We ran DFT (PBEsol) on trigonal ordered Mg$_{0.25}$Cd$_{0.5}$Zn$_{0.25}$S (P3m1, no. 156) and found that its static dielectric constant ε$_{0}$ is 8.8.

When rhombohedral Cu$_{3}$SSe$_{3}$Ta (R3m, no. 160) is calculated with DFT (PBEsol), the static dielectric constant ε$_{0}$ is 7.5.

When Si2N2O (Imm2) is calculated with DFT (PBE), the static dielectric constant ε$_{0}$ is 6.3. Experiment gives Si2N2O (orthorhombic, Cmc21) a static permittivity of 6.1 (ceramic, sintered with Li2O additive).

When monoclinic AlB$_{5}$GaInN$_{8}$ (Pm, no. 6) is calculated with r2SCAN meta-GGA, the static dielectric constant ε$_{0}$ is 12.2.

We ran PBE+D3(BJ) on monoclinic ordered W$_{0.5}$Mo$_{0.5}$O$_{2}$ (Cm, no. 8) and found that its static dielectric constant ε$_{0}$ is 11.0.

We ran PBE+D3(BJ) on ZrPI (P3m1) and found that its static dielectric constant ε$_{0}$ is 19.7.

We ran DFT (PBEsol) on Hf3TiO8 (Immm) and found that its static dielectric constant ε$_{0}$ is 50.1.

When ZrO2 (P42/nmc) is calculated with DFT (PBE), the static dielectric constant ε$_{0}$ is 84.2. As measured, ZrO2 (P42/nmc) has a static permittivity of 26 (tetragonal, ceramic, 298 K, at 100 kHz).